* monoclinic Al7BN8 (Cm), point defect Cr_Al, ordered alloy, Wyckoff position 4b, coordinated by 4 N at an average distance of 1.90 Å: DD-RSH-CAM r_min(Cr–N), charge state q = +3 1.66 Å, off-center distance of the Cr dopant, charge state +3 0.14 Å, r_min(Cr–N), charge state q = +2 1.71 Å, off-center distance of the Cr dopant, charge state +2 0.12 Å, r_min(Cr–N), charge state q = +1 1.75 Å, off-center distance of the Cr dopant, charge state +1 0.13 Å